We ran ωB97X-D3(BJ) on the gas-phase silylation Ti(N(CH3)2)3Cp + SiH4 → Ti(N(CH3)2)3(SiH3) + CpH and found that its activation entropy at 298 K and 1 bar (from separated reactants, singlet path) is -149.5 J/(mol K) and its zero-point contribution to the activation enthalpy (from separated reactants, singlet path) is -1.5 kJ/mol. When NaCl-type rhodium monohydride is calculated with optB88-vdW//rev-vdW-DF2 (remark: not checked against measurements), the harmonic enthalpy of formation at 298 K (from solid Rh and H2 gas at 1 bar) is 0.076 eV/atom. When the gas-phase dissociation MoO2Cl(OEt) → MoOCl(OEt) + O is calculated with B2GP-PLYP-D3(BJ)//ωB97X-D3(BJ) (remark: not checked against measurements), the bond dissociation energy at 0 K is 6.64 eV. When cubic gold in #225 (under uniaxial tension along [110], all other stress components relaxed) is calculated with DFT (r2SCAN) (remark: this method missed its lab check; so low a stress is rough, and there may be a later peak), the ideal tensile strength (first peak of the true stress) is 0.98 GPa and the ratio of the ideal strength to the Young's modulus is 0.019. When a C atom (bonded to H and 2 C; one of 5 alike) of intact adsorbed aniline on a-HfO2 with F coverage of 6.7 nm⁻² (surface coverage 0.84 nm⁻²) is calculated with PBEsol ΔSCF on r²SCAN+rVV10 geometries (remark: not checked against measurements; one small patch, and a learned potential made the glass; the surface is metastable, as it has a lower form), the core-level C 1s binding-energy shift (relative to C bonded to H and 2 C in gaseous aniline, 1.39 and 1.39 Å from its heavy neighbours) is 0.57 eV. We ran r²SCAN ΔSCF on r²SCAN+rVV10 geometries on a Cl atom (in BCl2; bonded to B; one of 2 alike) of reacted BCl3 (split into BCl2HO (with OH from the slab, with no bond to the surface) and Cl (on Si)) on Si(100)-2×1 surface saturated with H–Si–Si–OH dimers, all oriented the same way within a row (surface coverage 0.85 nm⁻²) (remark: not checked against measurements; other products may be lower) and found that its core-level Cl 2p3/2 binding-energy shift (relative to Cl bonded to B in gaseous BCl3) is -2.33 eV, its initial-state part of the Cl 2p3/2 shift (relative to Cl bonded to B in gaseous BCl3) is -1.25 eV and its final-state (screening) part of the Cl 2p3/2 shift (relative to Cl bonded to B in gaseous BCl3) is -1.08 eV. We ran transition-state theory on rev-vdW-DF2//r²SCAN+rVV10 on tetraisopropoxohafnium adsorbed on AlN(0001), with NH2 on three in four of the top Al atoms and NH3 on the rest (1.00 nm² cell) (remark: not checked against measurements; crowded by its periodic images; the polar slab has an unscreened field) and found that its Arrhenius activation energy of molecular desorption (250 °C) is 1.04 eV, its log10 of the rate constant of molecular desorption in s⁻¹ (150 °C) is 8.4, its log10 of the rate constant of molecular desorption in s⁻¹ (250 °C) is 10.8 and its log10 of the rate constant of molecular desorption in s⁻¹ (350 °C) is 12.4. When a single Mo adatom on TiN(111), with a full layer of F in the places of the next N (unreacted with the surface) is calculated with DFT-PBEsol (remark: the same calculation in r2SCAN+rVV10 missed its lab check; rests on an intact structure that is metastable against reacting with the surface; an idealized termination), the binding energy against the free atom (positive if bound) is 0.05 eV. When interstitial H in zinc-blende GaAs in F-43m (charge +1, no free-carrier scattering) is calculated with PBEsol (partly with r²SCAN force constants) + T-matrix and Boltzmann transport (remark: the same calculation in r2SCAN missed its lab check on dopants that give free carriers; the defect's scattering is probably a little low; from a small supercell, whose images affect the defect strongly; rough, as an atom is too loosely held to be harmonic), the lattice thermal conductivity at 300 K (1e17 defects/cm³) is 35.9 W/(m K), the lattice thermal conductivity at 300 K (1e18 defects/cm³) is 35.2 W/(m K), the lattice thermal conductivity at 300 K (1e19 defects/cm³) is 31.1 W/(m K), the lattice thermal conductivity at 300 K (1e20 defects/cm³) is 20.5 W/(m K) and the lattice thermal conductivity at 300 K (1e21 defects/cm³) is 9.08 W/(m K). When gaseous HNC⁺ (doublet, cation of: hydrogen isocyanide) is calculated with ωB97X-D3(BJ), the zero-point energy is 0.447 eV. When SiO2 in P3121 (α-quartz structure, in compression along [0001], other stresses relaxed) is calculated with DFT (r2SCAN), the true compressive stress (at 0.8% compressive strain) is 0.86 GPa, the true compressive stress (at 2% compressive strain) is 2.15 GPa, the true compressive stress (at 4% compressive strain) is 4.41 GPa, the true compressive stress (at 6% compressive strain) is 6.70 GPa, the true compressive stress (at 8% compressive strain) is 8.97 GPa and the true compressive stress (at 10% compressive strain) is 11.2 GPa. When the reaction AlH(N(CH3)2)* → Al(N(CH3)2)* + H* on Al/Co-terminated CoAl(110) is calculated with rev-vdW-DF2 (remark: this method puts whole depositions too far uphill), the reaction energy (each species adsorbed separately) is -0.13 eV. When Rh_Al at the (111) CTB in cubic aluminum in #225 is calculated with r²SCAN (VASP), the relaxation volume (far from the fault) is -6.6 Å³. When the reaction Hf(MeCp)2Me(OMe) → Hf(MeCp)2(OMe)* + Me* (Hf(MeCp)2Me(OMe) = methoxo(methyl)bis(methylcyclopentadienyl)hafnium) on amorphous Al2O3 with 7.2 OH/nm² (lateral cell area 2.22 nm², under 10 Pa of gas) is calculated with transition-state theory on HSE06-D3(BJ)//r²SCAN+rVV10 (remark: r2SCAN+rVV10 missed its lab check on sticking probabilities; includes a rearrangement of the surface; one patch of a glass that a learned potential made; the slab has a lower form; with estimated vibrations), the log10 of the rate constant of the reaction from the adsorbed state in s⁻¹ (250 °C) is 3.3. When Si(OSiH3)(SiH3)2-H + HF2⁻ (Si-H cleavage in water, Si native oxide cluster model) (explicit solvation by 3 further H2O, 1 mol dm⁻³ etchant, by an associative mechanism) is calculated with ωB97M-V/SMD//B3LYP-D4 (remark: this method missed its lab check), the Gibbs energy of the reactant complex relative to the separated reactants (25 °C) is 33.9 kJ/mol, the Gibbs energy of the intermediate relative to the separated reactants (adduct, 25 °C) is 28.9 kJ/mol, the Gibbs energy of the second transition state relative to the separated reactants (Si-F forms, Si-H breaks and H transfer, 25 °C) is 63.6 kJ/mol and the Gibbs energy of the product complex relative to the separated reactants (25 °C) is -77.6 kJ/mol. We ran r²SCAN+rVV10//rev-vdW-DF2 on CH3N(CH2)CH3* dissociation to CH3N(CH2)CH2* + H* on the RhAl(110) surface exposing both Al and Rh (remark: the same calculation in rev-vdW-DF2 missed its lab check) and found that its activation barrier from the adsorbed reactant is 0.70 eV. When CpH adsorbed on Si-terminated PtSi(011) (axes b < a < c) is calculated with rev-vdW-DF2 (remark: this method missed its lab check on binding energies), the harmonic free energy of adsorption at 10 Pa (200 °C) is -0.76 eV, the harmonic free energy of adsorption at 10 Pa (300 °C) is -0.48 eV and the harmonic free energy of adsorption at 10 Pa (400 °C) is -0.19 eV. When the reaction 20 Mo(s) + Mo(CH2CHCH2)Cp(CO)2(g) → 10 Mo2C(s) + MoO2(s) + 5 H2(g) is calculated with optB88-vdW//rev-vdW-DF2 (remark: this method missed its lab check, putting depositions too far uphill), the electronic reaction energy is -8.87 eV, the reaction free energy with each gas at 1 bar (200 °C) is -11.89 eV, the reaction free energy with each gas at 1 bar (300 °C) is -12.24 eV and the reaction free energy with each gas at 1 bar (400 °C) is -12.62 eV. We ran LAK on r²SCAN geometries on an H atom (neighbours Zn at 1.64 Å (which has 3 O), In at 2.09 Å (5 O), In at 2.31 Å (4 O); nearest O at 2.36 and 2.36 Å) at interstitial H (charge -1; as H on metal; nearest metals Zn at 1.6 Å, In at 2.1 Å, In at 2.3 Å, Zn at 2.6 Å and Zn at 3.1 Å) in amorphous In-Zn oxide (In:Zn = 1:1) (remark: such values missed their lab check, which had only other elements; a learned potential made the glass; usually not the lowest form at this charge; includes a lasting rearrangement of the glass) and found that its quadrupole coupling C_Q of ²H is 0.047 MHz and its field-gradient asymmetry η is 0.67. When Cu hopping between interstitial positions in tetragonal dititanium nitride in #136 is calculated with optB86b-vdW on r²SCAN geometries (remark: not checked against measurements), the migration barrier (along [001]) is 0.32 eV, the migration barrier (in all three dimensions) is 2.77 eV and the solution energy at the highest saddle (against bulk Cu) is 3.46 eV. When a Ga atom (bonded to 4 O; 3.24 Å from the defect) at interstitial H (charge +1; as a hydroxyl; nearest metals In at 2.6 Å, In at 2.6 Å, In at 3.0 Å, Ga at 3.2 Å and In at 3.8 Å) in amorphous In-Ga-Zn oxide (In:Ga:Zn = 3:1:1) is calculated with LAK on r²SCAN geometries (remark: such values missed their lab check; a learned potential made the glass), the quadrupole coupling C_Q of ⁷¹Ga is 11.9 MHz. We ran DFT-PBEsol on the open [11-2] step on the (111) surface of cubic rhodium in #225 (one atomic layer in height, derived from (354) without reconstruction, steps separated by terraces of width 10.7 Å) and found that its lowering of the step energy by relaxation (per period) is 152 meV, its number of missing neighbours per period (within 3.20 Å, beyond the terraces') is 4, its step period is 4.62 Å and its step height is 2.18 Å. When the gas-phase dissociative ionization e⁻ + Mo(iPrCp)2 → Mo(iPrCp)⁺ (rearranged) + iPrCp + 2 e⁻ is calculated with PBE0-D3(BJ)//ωB97X-D3(BJ) (remark: not checked against measurements), the thermochemical threshold energy at 0 K is 10.90 eV. When polar o-ZrO2 co-doped on the cation sublattice with Gd (3.12%) and Nb (3.12%) (cell and ions relaxed to zero stress, single Zr30GdNbO64 SQS cell, single-domain state, 1 along the long axis, 3 along P measured from the fluorite phase) is calculated with DFT-PBEsol (remark: not checked against measurements), the piezoelectric constant e33 is -1.62 C/m², the piezoelectric constant e31 is -1.73 C/m², the piezoelectric constant e32 is -1.84 C/m², the piezoelectric constant e15 is -0.27 C/m² and the piezoelectric constant e24 is 0.81 C/m².